First-principles data

We ran HSE06 on BaI$_{4}$ (100) (P$\bar{1}$, triclinic) (d$_{slab}$ = 17.2 Å) and found that its ionization potential is 6.64 eV.

When La$_{2}$LuO$_{6}$Sc (11$\bar{2}$0) (P3m1, trigonal) (d$_{slab}$ = 7.4 Å) is calculated with HSE06, the ionization potential is 5.00 eV.

We ran HISS on an atomically thin sheet of ordered In$_{0.5}$Ga$_{0.5}$S$_{0.5}$Te$_{0.5}$ (R3m, rhombohedral) (thickness of 3 layers) (remark: doubtful) and found that its ionization potential is 6.68 eV.

When CsKS (100) (P4/nmm, tetragonal) (d$_{slab}$ = 7.6 Å) is calculated with PBEsol, the ionization potential is 2.86 eV.

We ran TASK on the (110) surface of La2AsSb (P4/mmm) (18.9 Å film) and found that its ionization potential is 3.69 eV.

When Bi$_{3}$S$_{6}$Sc (001) (P2$_{1}$/m, monoclinic) (d$_{slab}$ = 11.0 Å) is calculated with BLYP, the ionization potential is 4.30 eV.

We ran HSE06 on Ba$_{2}$Li$_{2}$S$_{5}$Zr (010) (C2/m, monoclinic) (d$_{slab}$ = 6.0 Å) and found that its ionization potential is 4.99 eV.

We ran optB88-vdW on AsLiSSe (010) (Cm, monoclinic) (d$_{slab}$ = 10.6 Å) and found that its ionization potential is 5.24 eV.

We ran r²SCAN on ordered GaP$_{0.2}$As$_{0.6}$Sb$_{0.2}$ (010) (Cm, monoclinic) (d$_{slab}$ = 4.0 Å) and found that its ionization potential is 5.41 eV.

When a (110) slab of CsO (cesium peroxide) (Cmce, orthorhombic) (d$_{slab}$ = 8.0 Å) is calculated with PBEsol, the ionization potential is 2.00 eV.

When BeMgTe$_{3}$Zn (11$\bar{2}$0) (P3m1, trigonal) (d$_{slab}$ = 10.6 Å) is calculated with MS0, the ionization potential is 5.59 eV.

We ran PBEsol on GeN$_{2}$Sr (001) (P2$_{1}$/c, monoclinic) (d$_{slab}$ = 10.5 Å) and found that its ionization potential is 3.35 eV.

When InSbSe$_{3}$ (100) (Pnma, orthorhombic) (d$_{slab}$ = 10.1 Å) is calculated with HSE06, the ionization potential is 5.99 eV.

When HgLi$_{2}$Se$_{4}$Si (100) (I$\bar{4}$2m, tetragonal) (d$_{slab}$ = 14.3 Å) is calculated with r²SCAN, the ionization potential is 5.17 eV.

We ran r2SCAN+rVV10 on BaCa$_{2}$OSb$_{2}$Sr (100) (I4mm, tetragonal) (d$_{slab}$ = 4.8 Å) and found that its ionization potential is 2.45 eV.

We ran WC on the (110) surface of B-Ta2O5 (C2/c) (9.1 Å film) and found that its ionization potential is 6.60 eV.

When the (11-20) surface of Ga3NPSb (P3m1) (5.6 Å film) is calculated with LDA, the ionization potential is 4.93 eV.

When As$_{2}$Ga$_{3}$P (100) (C2, monoclinic) (d$_{slab}$ = 11.8 Å) is calculated with LDA, the ionization potential is 5.22 eV.

We ran HSE06 on Cu$_{2}$GeS$_{2}$Se (010) (Imm2, orthorhombic) (d$_{slab}$ = 16.8 Å) and found that its ionization potential is 5.21 eV.

When ordered Hf$_{0.5}$Zr$_{0.5}$SnS$_{4}$ (100) (I$\bar{4}$m2, tetragonal) (d$_{slab}$ = 12.5 Å) is calculated with LDA, the ionization potential is 6.00 eV.

When an atomically thin sheet of AsSe$_{2}$ is calculated with LDA, the ionization potential is 5.23 eV.

When an atomically thin sheet of CaGe$_{2}$P$_{2}$ (R$\bar{3}$m, rhombohedral) (1L) is calculated with rVV10, the ionization potential is 4.74 eV.

When Al$_{2}$As$_{3}$Ga (100) (Pmn2$_{1}$, orthorhombic) (d$_{slab}$ = 6.0 Å) is calculated with optB86b-vdW, the ionization potential is 5.40 eV.

When an atomically thin sheet of At$_{3}$Sb (R$\bar{3}$, rhombohedral) (thickness of 2 layers) is calculated with rVV10, the ionization potential is 5.78 eV.

When Br$_{3}$CaIn (010) (Cmcm, orthorhombic) (d$_{slab}$ = 13.8 Å) is calculated with r²SCAN, the ionization potential is 6.04 eV.

When a (100) slab of Ag₂NaAsO₄ (I4̄2m, tetragonal) (7.4 Å film) is calculated with r2SCAN+D3(BJ)-ATM, the ionization potential is 5.90 eV.

We ran PBEsol on Ge$_{5}$Si (010) (P2$_{1}$/m, monoclinic) (4.0 Å film with H-terminated surfaces) and found that its ionization potential is 4.89 eV.

When the (11-20) surface of CoAs2O6 (P-31m) (9.6 Å film) is calculated with HISS (remark: not the ground state), the ionization potential is 9.35 eV.

We ran rVV10 on an atomically thin sheet of S$_{4}$SnTe (C2/m, monoclinic) (thickness of 5 layers) and found that its ionization potential is 6.11 eV.

When an atomically thin sheet of PbO (lead(II) oxide) (P6$_{3}$mc, hexagonal) (thickness of 2 layers) is calculated with vdW-DF-cx (remark: doubtful), the ionization potential is 4.24 eV.

We ran r2SCAN+rVV10 on Bi$_{2}$CaO$_{4}$ (001) (C2/m, monoclinic) (d$_{slab}$ = 6.1 Å) and found that its ionization potential is 5.74 eV.

When IrPTe (001) (P2$_{1}$3, cubic) (d$_{slab}$ = 6.0 Å) is calculated with SG4, the ionization potential is 4.82 eV.